Computed values

With LDA, we obtain for In3 O6 Sc1 (R3, rhombohedral) (-2% uniaxial strain parallel to [11-20]) (remark: doubtful) a harmonic average of the effective mass of holes over crystal directions of 1.803 m_0.
Calculations on H1 Li1 Nb2 O6 (R3, rhombohedral) with PBE yield a harmonic average of the effective mass of holes over crystal directions of 1.823 m_0.
With PBE, we obtain for Ga2 Se1 Te3 Tl2 (Cmcm, orthorhombic) a harmonic average of the effective mass of holes over crystal directions of 0.537 m_0 and an energy relative to the Fmm2 ordering of -1.228 meV atom⁻¹.
With PBEsol, we obtain for InAlO3 (R-3c) a harmonic average of the effective mass of holes over crystal directions of 1.729 m_0, a Hill shear modulus of 76.41 GPa, a VRH-averaged elastic modulus E of 202.9 GPa, a c11 of 328.9 GPa and a c12 of 228.9 GPa.
With PBE+D3, we obtain for CaCO3 (Pnma) (remark: doubtful) a harmonic average of the effective mass of holes over crystal directions of 2.696 m_0.
Calculations on Cs2SnPbCl6 (P4/mmm) (+2% biaxial strain in the (001) plane) with optB88-vdW yield a harmonic average of the effective mass of holes over crystal directions of 0.167 m_0, a strain energy Es of 5.010 meV atom⁻¹ and an average in-plane normal stress (+ tensile, − compressive) of 1.203 GPa.
With GLLB-SC, we obtain for S5 Se3 Sn4 (P3m1, trigonal) (+2.4% (0001) biaxial strain) a harmonic average of the effective mass of holes over crystal directions of 0.715 m_0.
Calculations on ferruccite (NaBF4) (Cmcm) with PBEsol (remark: doubtful) yield a harmonic average of the effective mass of holes over crystal directions of 6.618 m_0.
With PBE, we obtain for AgCuHgI4 (P222) a harmonic average of the effective mass of holes over crystal directions of 0.584 m_0.
Calculations on O5 Ta1 V1 (Pm, monoclinic) (pressure: 20 GPa) with r²SCAN yield a harmonic average of the effective mass of holes over crystal directions of 1.783 m_0.
Calculations on Ga1 Mg1 O4 Sc1 (R3m, rhombohedral) (+1.5% (0001) biaxial strain) with mBJ yield a harmonic average of the effective mass of holes over crystal directions of 1.678 m_0.
With RPBE, we obtain for a sheet of ZrNBr (-2% biaxial strain in its plane) a harmonic average of the effective mass of holes over crystal directions of 1.941 m_0, a strain energy Es of 10.80 meV atom⁻¹ and an average in-plane stress (tensile positive) of -4.426 N/m.
Calculations on O6 Sn1 Sr2 Ti1 (Pmm2, orthorhombic) with PBEsol (remark: doubtful) yield a harmonic average of the effective mass of holes over crystal directions of 1.106 m_0.
With LDA, we obtain for Mo4SSe7 (Pm) a harmonic average of the effective mass of holes over crystal directions of 0.917 m_0.
With AM05, we obtain for Ga1 In1 S6 Sc2 (P-3m1, trigonal) a harmonic average of the effective mass of holes over crystal directions of 0.182 m_0.
Calculations on Na2V3Cl8 (R-3m) with PBEsol (remark: not the ground state; doubtful) yield a harmonic average of the effective mass of holes over crystal directions of 7.725 m_0.
With vdW-DF-C09, we obtain for Mo2 Se3 Te1 (P3m1, trigonal) (+1% uniaxial strain parallel to [11-20]) a harmonic average of the effective mass of holes over crystal directions of 1.062 m_0.
Calculations on C2 Hf1 Si1 (P3m1, trigonal) with AM05 yield a harmonic average of the effective mass of holes over crystal directions of 0.968 m_0.
With PBEsol, we obtain for RbLuSbI (R3m) (at 4 GPa) a harmonic average of the effective mass of holes over crystal directions of 0.547 m_0.
With LDA, we obtain for InAlPAs (R3m) a harmonic average of the effective mass of holes over crystal directions of 0.158 m_0.
Calculations on Hf1 O6 Sn1 Zn2 (R3, rhombohedral) with AM05 (remark: doubtful) yield a harmonic average of the effective mass of holes over crystal directions of 3.958 m_0.
With vdW-DF-cx, we obtain for Al2 La1 Se6 Y1 (R32, rhombohedral) a harmonic average of the effective mass of holes over crystal directions of 0.298 m_0.
Calculations on HfGeSi4N8 (Pm) (+2.4% biaxial strain in the (001) plane) with GFN1-xTB (tight binding) (remark: doubtful) yield a harmonic average of the effective mass of holes over crystal directions of 2.954 m_0.
With PBEsol, we obtain for Cl2 Mg4 N1 Sb1 (I-4m2, tetragonal) (remark: doubtful) a harmonic average of the effective mass of holes over crystal directions of 0.510 m_0.